Formula, Space group, Case, Method, Result
chromium silicon telluride, #148, "nanosheet, number of layers: 3", rVV10, electron affinity 4.63 eV
PtPdTe2S2, Pm, -, PBE+D3(BJ), cell length a 4.719 Å; b 3.827 Å; cell parameter along the c axis 6.642 Å
Li5Al4, P-3m1, -, PBEsol, volume 15.9 Å³/atom
titanium tantalum niobium carbide TiTaNbC3, #156, "neutral Ta on the Nb site, 24-site supercell, all Δμ = 0 relative to the elemental phases", SevenNet-l3i5 (machine-learned potential), defect formation enthalpy ΔHf -0.32 eV